According to r2SCAN meta-GGA, BaO3Sb (space group C2/m) has an electron band mass of 0.30 m_0.
At the r2SCAN meta-GGA level, K4O12Pu3Sr (space group Im-3m) shows an electron band mass of 3.30 m_0.
At the r2SCAN meta-GGA level, Ba8Ti3Nb4O24 (space group P3m1) shows an electron band mass of 1.60 m_0.
At the r2SCAN+rVV10 level, C18H16Cl4N2O2 (space group P-1) shows an electron band mass of 1.20 m_0.
According to r2SCAN+rVV10, Li2RbSe4Ta (space group Ama2) has an electron band mass of 2.40 m_0.
At the r2SCAN+rVV10 level, Br2Cl4Cs2Ta (space group I4/mmm) shows an electron band mass of 2.60 m_0.
According to r2SCAN meta-GGA, CaPtH6 (space group R-3m) has an electron band mass of 0.45 m_0.
At the r2SCAN+U level, O5Sr2Ti2 (space group Cc) shows an electron band mass of 0.99 m_0.
At the r2SCAN+U level, CoF6Zn (space group P-31c) shows an electron band mass of 38.00 m_0.
At the r2SCAN+U+rVV10 level, TlPbVBr6 (space group P312) shows an electron band mass of 5.20 m_0.
According to r2SCAN+rVV10, CuMgTe3Y (space group P21/m) has an electron band mass of 0.34 m_0.
According to r2SCAN+rVV10, C6H6AgBF4N4 (space group Pc) has an electron band mass of 2.80 m_0.
At the r2SCAN meta-GGA level, CrO6PaPd (space group P-31c) shows an electron band mass of 2.10 m_0.
According to r2SCAN meta-GGA, BiO9Sb3 (space group P21/m) has an electron band mass of 1.40 m_0.
According to r2SCAN+rVV10, AsBaISr (space group R3m) has an electron band mass of 0.44 m_0.
At the r2SCAN+rVV10 level, Cs3NpSc2Te6 (space group C2/m) shows an electron band mass of 0.66 m_0.
According to r2SCAN meta-GGA, F3FrPd (space group Pm-3m) has an electron band mass of 1.90 m_0.
According to r2SCAN+U, Ca2TaMoO6 (space group P21/c) has an electron band mass of 0.97 m_0.
According to r2SCAN+U+rVV10, Cl4FeI3 (space group Imm2) has an electron band mass of 2.10 m_0.
According to r2SCAN+rVV10, Ba4SSeTe2 (space group P2/m) has an electron band mass of 0.42 m_0.
At the r2SCAN meta-GGA level, NaNiPaSe3 (space group Cmcm) shows an electron band mass of 16.00 m_0.
According to r2SCAN+rVV10, ReS4Tc (space group P-1) has an electron band mass of 1.10 m_0.
According to r2SCAN+rVV10, Cl6Fr2LiLu (space group Fm-3m) has an electron band mass of 1.50 m_0.
At the r2SCAN meta-GGA level, Li2NbO8P2 (space group Pnnm) shows an electron band mass of 3.90 m_0.
At the r2SCAN+rVV10 level, C19H9F6O3P (space group R-3c) shows an electron band mass of 4.40 m_0.
At the r2SCAN+rVV10 level, C16H14IN3O2 (space group P1) shows an electron band mass of 19.00 m_0.
According to r2SCAN+rVV10, Br2Ca2O2Zn (space group I4/mmm) has an electron band mass of 0.76 m_0.
At the r2SCAN+rVV10 level, CsLaMnTe3 (space group Cmcm) shows an electron band mass of 3.00 m_0.
At the r2SCAN+rVV10 level, BrI2In (space group P-1) shows an electron band mass of 1.00 m_0.
At the r2SCAN meta-GGA level, HfO4Sn (space group I41/a) shows an electron band mass of 0.43 m_0.
At the r2SCAN meta-GGA level, InO6TeY (space group P312) shows an electron band mass of 0.44 m_0.
At the r2SCAN meta-GGA level, BaAlB4O8(OH)·H2O (space group C2/c) shows an electron band mass of 0.59 m_0.